Crystal & Symmetry & Case & Theory & Result \\
\hline
trigonal Ag$_2$GaAlO$_4$ & P$\bar{3}$m1 & Zn$_{Al}$ center, 1 in 4 & DFT-PBE & net spin magnetization integrated over the cell 0.973 Bohr magnetons; highest spin moment of any atom 0.074 Bohr magnetons \\
orthorhombic NiAuSn$_8$(010) slab & C222 & 17.1 Å film & DFT-r2SCAN & work function 4.2 eV \\
tetragonal LaC2 & I4/mmm & N substituting for C, 1 in 16 & DFT-PBEsol & density of states within about 0.4 eV of the Fermi energy 0.331 states/eV per atom \\
fcc Co(001) slab & - & 15.6 Å film & PW91 & magnetic moment 1.7 μ_B/atom \\